Simulation summary

According to r²SCAN-D4//ωB97X-D3(BJ), the gas-phase dissociation BMe2(StBu) → BMe(StBu) + CH3 (remark: not checked against measurements) has a bond strength (BDE, 0 K) of 3.80 eV.